Computed values

## magnesium iron ruthenium germanide (Mg2FeRuGe2) [Ibam]
DFT-r2SCAN results
remark: metallic, and in good metals electrons carry most of the heat
bulk-to-shear modulus ratio: 1.93
longitudinal wave velocity: 5.28 km/s
shear-wave speed c_s: 2.92 km/s
Debye-averaged speed of sound: 3.25 km/s
Debye temperature (Θ_D): 379 K
minimum lattice thermal conductivity κ_min: 0.95 W/mK

## HgMnPoO6 [P312]
DFT-r2SCAN results
first-neighbor distance r(Mn–O): 1.90 Å
first-neighbor distance r(Po–O): 2.06 Å
first-neighbor distance r(Hg–O): 2.38 Å

## PtZnSn intermetallic [F-43m]
DFT-r2SCAN results
remark: metallic, and in good metals electrons carry most of the heat
electronic thermal conductivity κ_e at 300 K estimated using the Wiedemann-Franz law: 89 W/mK
bulk-to-shear modulus ratio: 4.80
longitudinal wave velocity: 3.82 km/s
shear-wave speed c_s: 1.54 km/s
Debye-averaged speed of sound: 1.74 km/s
Debye temperature (Θ_D): 193 K
minimum lattice thermal conductivity κ_min: 0.53 W/mK

## scandium iron boride (ScFe22B6) [Fm-3m]
DFT-r2SCAN results
net magnetization: 1.8 Bohr magnetons per atom

## C20H28MgNa2O26 [C2/m]
r²SCAN+rVV10 results
mean Bader atomic volume of sodium: 8.8 Å^3
mean Bader atomic volume of magnesium: 4.6 Å^3
mean Bader atomic volume of hydrogen: 2.2 Å^3
mean Bader atomic volume of carbon: 7.6 Å^3
mean Bader atomic volume of oxygen: 17.6 Å^3

## Pd3Cu2Sn intermetallic [Cmmm]
DFT-r2SCAN results
mean interband ε″ (800–2500 nm): 36

## MgPt intermetallic [P4/mmm]
DFT-r2SCAN results
atomic volume: 15 Å^3/atom

## cesium gold plutonium sulfide (CsAuPuS3) [Cmcm]
DFT-HSE06 results
calculated smallest direct gap: 1.33 eV